DFT results

We ran PBE0-D3(BJ)//ωB97X-D3(BJ) on the gas-phase dissociation CuH(acac) → Cu(acac) + H (acac: acetylacetonato) (remark: not checked against measurements; the double hybrid and the other functionals disagree) and found that its bond dissociation energy at 0 K is 1.94 eV.
When a freestanding (110) thin film (t = 1.09 nm) of Ir (iridium) (Fm-3m) (8 atomic layers thick, top surface covered by an ordered oxygen overlayer at 9.5 atoms nm⁻², T = 300 K, current ∥ [1-10]) is calculated with r2SCAN meta-GGA (remark: not checked against measurements; for the clean film: a lower magnetic state may have been missed; for the clean film: magnetic here, unlike the bulk, perhaps spuriously; for the clean film: functionals differ widely on its moments), the ratio to the clean film's ballistic conductance (along the same crystal direction) is 0.909.
When a dangling bond of Si3≡Si• type near the Si(001)/HfO2 interface (0.7 Å into the Si from interface 2, the lower (001) face of Si against HfO2, total charge 0, reaction: Si• + H2 → Si-H + H) is calculated with HISS + transition-state theory with a kT/h prefactor (remark: one path at one site in one model; the bonds that change differ from those named; the released atom ends up bonded, not free; the same calculation in HSE06 missed its lab check), the log10 of the zero-point-corrected forward rate per second (at 125 °C) is 3.2, the log10 of the zero-point-corrected forward rate per second (at 400 °C) is 7.4, the log10 of the zero-point-corrected reverse rate per second (at 125 °C) is 3.2 and the log10 of the zero-point-corrected reverse rate per second (at 400 °C) is 7.4.
We ran TASK on a missing Si atom close to the SiO2/Si(110) heterointerface (2.9 Å from interface 1 into the Si, bonded to 4 Si atoms) (remark: one site in one model; one charge is only metastable; a nearby site is lower; a lower state of another sort isn't counted; the same calculation in HSE06 missed its lab check) and found that its transition level above valence band of Si (+1/0) is -0.28 eV.